First-principles data

According to Stillinger-Weber (force field), tetragonal ordered Zn0.5Hg0.5S [P-4m2] has an energy of mixing ΔE_mix (reference states: ZnS and HgS, both in space group F-43m) of 15.76 meV/atom.